Compound; Symmetry; System; Functional; Longest Ir bond length in the first coordination shell [angstrom]; Lattice strain perpendicular to the (001) planes [%]
IrPtCo6Si4; No. 6; ε_biax = +0.5% in the (001) plane; DFT (PBEsol); 2.716; -0.524